First-principles data

At the ωB97M-V//r²SCAN+rVV10 with a CCSD(T) cluster correction level, the reaction O-H* + O-SiHCl2* → (O)2SiHCl* + HCl (later ligand exchange; following O-H* + SiHCl3 → O-SiHCl2* + HCl; the grafted Si is bonded to one O of the surface) on amorphous SiO2 with 4.1×10¹⁴ OH/cm² (1.45 nm² supercell) (remark: r2SCAN+rVV10 missed its lab check on barriers; one patch of a glass that a learned potential made) shows an activation barrier, largest rise from a minimum to a saddle of 1.22 eV and an activation energy of the reverse step, largest rise from a minimum to a saddle of 1.33 eV.